[HSE06 hybrid DFT] ZrTi2TaGe2 [P4mm] (remark: doubtful: it includes the strain energy of another functional's geometry): formation energy per atom = -0.66 eV atom⁻¹
[r2SCAN meta-GGA] LiAgB2S4 [I-4]: formation energy per atom = -0.64 eV atom⁻¹
[r2SCAN meta-GGA] Li3H3I2ClBr3 [Cm]: formation energy per atom = -1.01 eV atom⁻¹
[r2SCAN meta-GGA] Mn2IrGe [P4/mmm]: formation energy per atom = -0.30 eV atom⁻¹
[r2SCAN meta-GGA] Ga3Al2PAs4 [R3m]: formation energy per atom = -0.54 eV atom⁻¹
[PET-OMat-S (machine-learned potential)] Y2ZrCu3 [P-3m1]: formation energy per atom = -0.16 eV atom⁻¹
[DFT (PBEsol)] Ca2MgNi2 [Immm]: formation energy per atom = -0.12 eV atom⁻¹
[r2SCAN+SOC] ZrHfZn [I4mm]: formation energy per atom = -0.20 eV atom⁻¹
[DFT (PBEsol)] Sn2TaNbO7 [Cm]: formation energy per atom = -2.20 eV atom⁻¹
[RPA@r2SCAN] molybdenum monophosphide (MoP) [P-6m2]: formation energy per atom = -0.67 eV atom⁻¹
[PET-OMat-S (machine-learned potential)] TiZn6Rh [Fm-3m]: formation energy per atom = -0.19 eV atom⁻¹
[rMS-RPBEl] La3GeTe2 [P-3m1]: formation energy per atom = -1.43 eV atom⁻¹